In4Al2AsSb5 [P3m1] by TM -> calculated band gap 0.00 eV
Cd3HgO4 [Pm-3m] by r2SCAN+SOC -> density of states within about 0.2 eV of the Fermi level 0.107 states/eV per atom
CsNbCl6 [R-3], at 8 GPa by GAM -> lowest optical phonon at the zone centre (negative if imaginary) 78.51 cm⁻¹, mean electronic relative permittivity 4.447, long-wavelength refractive index (mean over directions) 2.109, birefringence (extraordinary less ordinary index) 0.000
Sb4Se4BrCl3 [P3m1], uniaxial strain ε = -2.4% along [1-100] by DFT-LDA -> calculated smallest direct gap 0.869 eV